Computed values

With DFT-r2SCAN, we obtain for a (100)-oriented slab of Na4InBr5 (slab thickness ca. 14 Å, Miller indices {310} in the underlying cubic lattice, K substitution at the outermost Na positions) an electron affinity of 1.23 eV.
With DFT-r2SCAN, we obtain for a (001) slab of rubidium ozonide in P21/c (film thickness 7.4 Å) an electron affinity of 3.55 eV.
Calculations on a (100) slab of CdZn4SSe4 in I-4m2 (film thickness 4.0 Å) with DFT-HSE06 yield an electron affinity of 3.14 eV.
Calculations on a (110) slab of β-cristobalite-type germanium dioxide in I-42d (film thickness 5.4 Å) with SCAN yield an electron affinity of 5.48 eV.
With HISS, we obtain for a (11-20) slab of RbSnInCl6 in P312 (film thickness 10.6 Å) an electron affinity of 3.09 eV.
With DFT-PBEsol, we obtain for a (11-20) film of Cs3K2AuAs2 (about 9 Å thick (on the ordered crystal's own axes)) an electron affinity of 2.17 eV.
With DFT-PBEsol, we obtain for a (311)-oriented slab of lithium oxide (thickness of about 14 Å, with substitution of the outermost Li by Ag) an electron affinity of 3.68 eV.
Calculations on a sheet of CoSI in C2/m (2 layers) with rev-vdW-DF2 yield an electron affinity of 4.79 eV.
With DFT-HSE06, we obtain for a (001) slab of CaCoF4 in I41/a (film thickness 5.5 Å) an electron affinity of 2.12 eV.
Calculations on the (11-20) surface of RbGeVCl6 in P312 (6.5 Å film) with HLE16 yield an electron affinity of 6.83 eV.
With DFT (LDA), we obtain for a two-dimensional structure of MoSeTe in P63mc (2 monolayers) (remark: doubtful) an electron affinity of 4.98 eV.
Calculations on a (100)-oriented slab of ScTe4 (thickness of about 13 Å, with substitution of the outermost Te by Se) with DFT-r2SCAN yield an electron affinity of 5.31 eV.